Formula, Space group, Theory, Bulk modulus [GPa]
La2GaNiB2N2, P-4m2, DFT-PBEsol, 154
ordered PbGe0.5Si2.5, P3m1, DFT-PBEsol, 62